Computed values

DFT (LDA) gives CdAlCrS4 (Imma) (remark: doubtful: it includes the strain energy of another functional's geometry) a CdCr₂S₄–CdAl₂S₄ mixing energy (Fd3̄m endmembers as reference) of -1.886 meV per atom.